Calculated properties

## h-BN, Si-for-B substitution, at the measured lattice, charge 0, spin 1/2, about C3v symmetry, nucleus: B with 3 N at 1.45 Å, 3.28 Å from the atom with the most spin, mean of 3 alike
HSE results
remark: in a test radical the isotropic part was over 25% off the all-electron value
principal ¹¹B hyperfine value (smallest in size): 0.72 MHz
principal ¹¹B hyperfine value (middle in size): -1.96 MHz
principal ¹¹B hyperfine value (largest in size): -2.60 MHz
core-polarization part of the isotropic ¹¹B hyperfine coupling: 0.20 MHz